First-principles data

- rhombohedral K₄ZnPAs in No. 160, neutral P_As defect, 28-atom simulation cell, with respect to the elemental phases: r²SCAN ΔEf 0.24 eV
- SnGeSi2O8 in C2, neutral O vacancy (site 2 of 4), 24-atom cell, from the pure elements: LDA ΔEf 3.65 eV
- tetragonal CoAgAl₂ in No. 123, neutral v_Ag defect, 32-atom simulation cell, with respect to the elemental phases: PBEsol ΔEf 0.60 eV
- rhombohedral HfTaSi₂ in No. 166, neutral Ta_Hf defect, 28-atom simulation cell, with respect to the elemental phases: PBE (remark: doubtful: it includes the strain energy of another functional's geometry) ΔEf 1.08 eV
- t-tellurium, neutral Fᵢ defect, 27-atom simulation cell, with respect to the elemental phases: PET-MAD-S 1.6+D3(BJ) (machine-learned potential) ΔEf -1.72 eV
- TaNb2C3 in P2/m, neutral Nb vacancy (site 3 of 3), 24-atom cell, from the pure elements: LDA (remark: doubtful: it includes the strain energy of another functional's geometry) ΔEf 5.15 eV
- monoclinic Nb₅C₂N₃ in No. 8, neutral v_Nb defect (site 5 of 5), 30-atom simulation cell, with respect to the elemental phases: PET-OMat-S (machine-learned potential) ΔEf 4.71 eV
- cubic strontium pyrotantalate (Sr₂Ta₂O₇) in No. 227, neutral v_O defect (next to 4 Sr), 44-atom simulation cell, with respect to the elemental phases: PBEsol (remark: doubtful: it includes the strain energy of another functional's geometry) ΔEf 5.48 eV
- rhombohedral TiTaCN in No. 160, neutral v_N defect, 28-atom simulation cell, with respect to the elemental phases: PBEsol ΔEf 2.18 eV
- orthorhombic Ge₃Si₅ in No. 38, neutral Siᵢ defect, +4.5% biaxial (001) strain, 32-atom supercell, Ge-rich conditions: MS2 (remark: doubtful: it includes the strain energy of another functional's geometry) ΔEf 3.78 eV
- cubic gold(I) sulfide (Au₂S) in No. 224, neutral Au_S defect, 24-atom cell, Au-rich growth conditions: MACE-MPA-0 (machine-learned potential) ΔEf 3.40 eV
- NiFe in R-3m, neutral Fe-on-Ni antisite, 32-atom cell, Fe-rich: PET-OMat-S (machine-learned potential) ΔEf 0.16 eV
- orthorhombic PtNiSi₂ in No. 26, neutral Si_Ni defect, 32-atom simulation cell, with respect to the elemental phases: r²SCAN ΔEf 3.29 eV
- rutile vanadium dioxide, neutral Va_V defect, 24-atom cell, O-rich growth conditions: PBE ΔEf -2.69 eV
- trigonal Cu₂FeSSe₂ in No. 156, neutral v_Cu defect (next to 3 S), 36-atom simulation cell, with respect to the elemental phases: PET-OMat-S (machine-learned potential) ΔEf 0.71 eV
- Ge3Si3N8 in P-6, neutral N vacancy (next to 2 Ge and 1 Si), 28-atom cell, from the pure elements: PBE (remark: doubtful: it includes the strain energy of another functional's geometry) ΔEf 3.13 eV
- hexagonal WMoSe₄ in No. 187, neutral Hᵢ defect, 24-atom simulation cell, with respect to the elemental phases: rev-vdW-DF2 ΔEf 1.11 eV
- cubic MgZn₃O₄ in No. 221, neutral Fᵢ defect, 32-atom simulation cell, with respect to the elemental phases: PBEsol+D3 (remark: doubtful: it includes the strain energy of another functional's geometry) ΔEf 0.63 eV
- monoclinic GeSi₂N₄ in No. 6, neutral v_Si defect (site 2 of 4), 42-atom simulation cell, with respect to the elemental phases: r²SCAN (remark: doubtful: it includes the strain energy of another functional's geometry) ΔEf 11.61 eV
- hexagonal WMoTe₄ in No. 187, neutral v_Mo defect, 24-atom simulation cell, with respect to the elemental phases: PET-MAD-S 1.6 (machine-learned potential) (remark: doubtful: it includes the strain energy of another functional's geometry) ΔEf 2.70 eV
- Pb7S6Se in C2/m, neutral S interstitial, 28-atom cell, from the pure elements: PET-OMAD-S (machine-learned potential) ΔEf 1.20 eV
- HfTiO4 in Pmc21, neutral Cu interstitial, 24-atom cell, from the pure elements: r²SCAN ΔEf 2.27 eV
- orthorhombic platinum digermanide (PtGe₂) in No. 58, neutral Pt_Ge defect, 24-atom cell, Pt-rich growth conditions: PBEsol ΔEf 0.50 eV
- In2NAs in R3m, neutral In vacancy (3-fold site), under -2% of biaxial strain in the (0001) plane (on the ordered crystal's own axes), 28-atom cell, from the pure elements: PBE+D3 (remark: doubtful: it includes the strain energy of another functional's geometry) ΔEf 2.27 eV